First-principles data

Calculations on Pt2B in P6_3/mmc (+2.25% biaxial strain parallel to (0001)) with DFT (r2SCAN) (remark: doubtful) yield an E(ε) − E(0) of 12.29 meV atom⁻¹.